Calculated properties

When the reaction Ru(tmm)(CO)3 → Ru(tmm)(CO)2* + CO (Ru(tmm)(CO)3 = tricarbonyl(trimethylenemethane)ruthenium) on a-SiO2 (4.1 Si-CH3/nm²) (A = 1.45 nm², P = 10 Pa) is calculated with transition-state theory on rev-vdW-DF2//r2SCAN+rVV10 (remark: this method missed its lab check on sticking probabilities; may include the release of crowding strain; one patch of a glass that a learned potential made; the saddle may be that of another motion; the slab may have a lower form), the log10 of the net rate per site in s⁻¹ at 150 °C, ignoring competing reactions is -15.2, the log10 of the net rate per site in s⁻¹ at 250 °C, ignoring competing reactions is -11.9, the log10 of the net rate per site in s⁻¹ at 350 °C, ignoring competing reactions is -9.7 and the log10 of the net rate per site in s⁻¹ at 450 °C, ignoring competing reactions is -8.0.

When the reaction [C6H6N]* + Mo(NtBu)2(NMe2)2 → NMe2* + [C6H6N]Mo(NtBu)2(NMe2) (Mo(NtBu)2(NMe2)2 = bis(tert-butylimido)bis(dimethylamido)molybdenum) at a full inhibitor layer of aniline (bound by aniline + OH* → C6H6N* + H2O; 4.5 per nm²) on amorphous Al2O3 with 7.2 OH per nm² (1.11 nm² cell, gas at 10 Pa) is calculated with transition-state theory on optB88-vdW//r2SCAN+rVV10 (remark: not checked against measurements; a higher saddle may lie on the way; a surface atom is drawn up, over an unknown barrier; an inhibitor lifts off the surface, over an unknown barrier; crowded by its periodic images; from a constrained structure, not a true saddle; includes a rearrangement of the surface; one patch of a glass that a learned potential made; the slab has a lower form; the top may be a constrained point on the way into the layer; with estimated vibrations), the log10 of the net rate per site in s⁻¹ at 150 °C, ignoring competing reactions is -37.5, the log10 of the net rate per site in s⁻¹ at 250 °C, ignoring competing reactions is -29.9 and the log10 of the net rate per site in s⁻¹ at 350 °C, ignoring competing reactions is -24.7.

We ran transition-state theory on rev-vdW-DF2//r2SCAN+rVV10 on the reaction Ru(EtCp)2 → C14H17Ru* + H* (by C-H scission; Ru(EtCp)2 = bis(ethylcyclopentadienyl)ruthenium) at a full inhibitor layer of butylphosphonic acid (bound by BuPO3H2 → PC4H10O3* + ½ H2; 5.4 per nm²), less one molecule per cell, on bare W(110) (1.48 nm² cell, gas at 10 Pa) (remark: not checked against measurements; an unconfirmed saddle; assumes that the H is carried off; the reference layer relaxed to a lower form; with estimated vibrations) and found that its log10 of the net rate per site in s⁻¹ at 150 °C, ignoring competing reactions is -19.2, its log10 of the net rate per site in s⁻¹ at 250 °C, ignoring competing reactions is -15.9 and its log10 of the net rate per site in s⁻¹ at 350 °C, ignoring competing reactions is -13.6.

We ran transition-state theory on optB88-vdW//r2SCAN+rVV10 on the reaction N-H* + HfCp(NMe2)3 → N-Hf(C5H5)(NMe2)2* + HNMe2 (HfCp(NMe2)3 = (cyclopentadienyl)tris(dimethylamido)hafnium) at a full inhibitor layer of acetylacetone (enol) (bound by Hacac + NH2* → C5H7O2* + NH3; 3.4 per nm²) on amorphous Si3N4 with 4.3 NH2 and 4.3 NH per nm² (1.16 nm² cell, gas at 10 Pa) (remark: not checked against measurements; from a constrained structure, not a true saddle; its edge-sharing tetrahedra may be unusually reactive; one patch of a glass that a learned potential made; the final products' energy is unknown; the slab has a lower form; with estimated vibrations) and found that its log10 of the net rate per site in s⁻¹ at 150 °C, ignoring competing reactions is -87.8, its log10 of the net rate per site in s⁻¹ at 250 °C, ignoring competing reactions is -71.9 and its log10 of the net rate per site in s⁻¹ at 350 °C, ignoring competing reactions is -61.0.

We ran transition-state theory on r2SCAN+rVV10 on the reaction MoO2Cl2 → MoO2Cl* + Cl* at a full inhibitor layer of acetylacetone (enol) (bound by Hacac → C5H7O2* + ½ H2; 2.5 per nm²), less one molecule per cell, on clean Ru(0001) (A = 1.57 nm², P = 10 Pa) (remark: not checked against measurements; an upper limit; with estimated vibrations) and found that its log10 of the net rate per site in s⁻¹ at 250 °C, ignoring competing reactions is 4.2, its log10 of the net rate per site in s⁻¹ at 400 °C, ignoring competing reactions is 4.2 and its log10 of the net rate per site in s⁻¹ at 550 °C, ignoring competing reactions is 4.1.